Computed values

PrY₃S₆ (P2₁/m) was studied in r2SCAN, where its specific heat at constant volume at 298 K equals 0.383 kJ/(kg K).

alpha-Li₂O was studied in r2SCAN, where its average on-site harmonic force constant for lithium equals 100 N/m and its average on-site harmonic force constant for oxygen equals 156 N/m.